Simulation summary

tetragonal Cs3NiF7 (space group P4/mbm)
functional: r2SCAN+U
formation energy: -2.5 eV/atom

Mn2Fe2Co (space group I4/mmm)
functional: DFT (r2SCAN)
formation energy: -0.1 eV/atom

rhombohedral NaMn3AlO8 (space group R-3m)
functional: hybrid DFT (HSE06)
formation energy: -1.9 eV/atom

tetragonal CaLaFeO4 (space group P4/nmm)
functional: r2SCAN+U
formation energy: -2.9 eV/atom

triclinic Na2Hg2O2(O2) (space group P-1)
functional: DFT (r2SCAN)
formation energy: -0.8 eV/atom

triclinic Ti2NbO5 (space group P-1)
functional: r2SCAN+U
formation energy: -3.0 eV/atom

PtHg (space group P4/mmm)
functional: DFT (r2SCAN)
formation energy: 0.0 eV/atom

monoclinic Hf3O5 (space group P21)
functional: DFT (r2SCAN)
formation energy: -3.5 eV/atom

tetragonal Sc2CrS4 (space group I41/amd)
functional: DFT (r2SCAN)
formation energy: -1.8 eV/atom

orthorhombic ScTiFe2 (space group Cmcm)
functional: DFT (PBEsol)
formation energy: -0.2 eV/atom

monoclinic W2Al4Si (space group C2/m)
functional: DFT (r2SCAN)
formation energy: -0.2 eV/atom

monoclinic MoSe (space group C2/m)
functional: r2SCAN+rVV10
formation energy: -0.5 eV/atom
lab value: Mo6Se6 (phase not stated): formation enthalpy = -478.4 kJ/mol (298 K, fluorine combustion calorimetry)

orthorhombic CoFeSe3 (space group Pmn21)
functional: r2SCAN+rVV10
formation energy: -0.2 eV/atom

orthorhombic Ti3RuGa2Ge3 (space group Pnma)
functional: DFT (r2SCAN)
formation energy: -0.4 eV/atom

orthorhombic Ba4Mn6BiSbAs6 (space group Immm)
functional: DFT (r2SCAN)
formation energy: -0.9 eV/atom

Nb8C (space group C2/m)
functional: DFT (r2SCAN)
formation energy: -0.2 eV/atom